Task: estimate the harmonic transition-state theory on r2SCAN+rVV10//rev-vdW-DF2 result for the splitting of surface-bound HI into adsorbed hydrogen and iodine atoms on Co(0001) (remark: the same calculation in rev-vdW-DF2 missed its lab check on barriers; no saddle was found on the path).
Answer: log10 of the forward rate coefficient in s⁻¹ at 200 °C 12.3, log10 of the forward rate coefficient in s⁻¹ at 300 °C 12.6, log10 of the forward rate coefficient in s⁻¹ at 400 °C 12.8, lg(k_rev/s⁻¹) at 300 °C, site-normalised, unit coverages -6.5 and log10 of the reactive sticking probability at 300 °C 0.0

Task: estimate the rev-vdW-DF2 result for *HCOOH → *CHOH + *O on Mo(110) predosed with oxygen to 10.7 atoms nm⁻² (simulation cell of 1.12 nm² in the surface plane) (remark: this method missed its lab check on clean surfaces' barriers; the layer rearranges into a lower form than its reference; the layer has a lower arrangement that the search missed; the barrier may be far too high, as the path may not begin at the reactant's lowest pose; counts from the reactant's rearranged layer; the top may be too high, as its layer is in a higher form than the reactant's).
Answer: intrinsic activation energy of the surface step, from the adsorbed reactant 1.13 eV

Task: estimate the LDA on r2SCAN+rVV10 geometries result for a proton bound to O at the 180° domain wall on (11-20) in R3c LiNbO3 (Y-type wall, q = +1, defect at (0.625, 0.875, 0.25) in the rhombohedral cell of the paraelectric parent, 82 Å² of wall per defect) (remark: not checked against measurements; uncorrected for its images' field, which can attract the wall).
Answer: migration barrier for the domain-wall step through the defect, easier direction 0.164 eV, E_a for the wall step through the defect, harder direction 0.191 eV, E_a for domain-wall motion past the defect (overall, easy direction) 0.506 eV and overall DW propagation barrier across the defect site (harder direction) 0.534 eV

Q: What does LC-ωPBE give for a Si dangling bond with mixed back-bonding (two C, one N) near nitrided-SiO₂-covered 4H-SiC(11-20) (0.6 Å into the 4H-SiC from interface 1, total charge 0, reaction: Si• + H2O → Si-OH + H) (remark: one path at one site in one model; an end point may not be fully relaxed; more than one step, with one saddle converged; not checked against measurements)?
A: The forward reaction barrier is 0.92 eV and the E_TS − E_FS is 0.95 eV.

Task: estimate the optB88-vdW//rev-vdW-DF2 result for the reaction NH3* + Cl* → NH2* + HCl* on Ru/Si-terminated CsCl-type RuSi(110) (remark: the same calculation in rev-vdW-DF2 missed its lab check).
Answer: activation barrier with respect to the separately adsorbed reactants 1.29 eV

Task: estimate the RPBE result for a carbon adatom on palladium (111) (remark: not checked against measurements; the program warned about an electronic state; the slab's magnetism may be an artefact).
Answer: adatom binding energy relative to the free atom (negative = bound) -6.661 eV

Task: estimate the vdW-DF2 result for CH2F2 adsorbed on bare cubic TaN(100), distorted (coverage 0.65 per nm², intact) (remark: the same calculation in r2SCAN+rVV10 missed its lab check; the clean slab has a lower form in this method; the thin slab distorts; the surface is metastable, as it has a lower form).
Answer: electronic adsorption energy ΔE_ads, exothermic negative -0.39 eV

Task: estimate the HSE result for V_O near an interface of HfO₂/SiO₂/Si(001) (0.5 Å into the amorphous SiO2 from interface 2, the first interface of SiO2 with HfO2, at a site bonded to 2 Hf + 1 Si) (remark: one site in one model; the defect moves or rebonds away from this site).
Answer: net spin polarization N↑ − N↓ in charge state +2 0.00 μ_B and min. Si-Hf distance across vacancy (charge state +2) 3.28 Å